Simulation summary

| Crystal | System | Functional | Remark | Smallest-magnitude principal component of the indium-115 hyperfine interaction [MHz] | ¹¹⁵In A-tensor principal component (middle in magnitude) [MHz] | A(¹¹⁵In) principal value (largest in magnitude) [MHz] |
|---|---|---|---|---|---|---|
| bixbyite indium(III) oxide | Mo(In)-Ga(In), charge +2, spin 1/2, on the In site with 6 O at a mean 2.19 Å and the In site with 6 O at a mean 2.19 Å, about C1 symmetry, nucleus: In with 6 O at 2.11 to 2.30 Å, 3.37 Å from the atom with the most spin | HSE06 | the isotropic part lacks core polarization | 194 | 194 | 208 |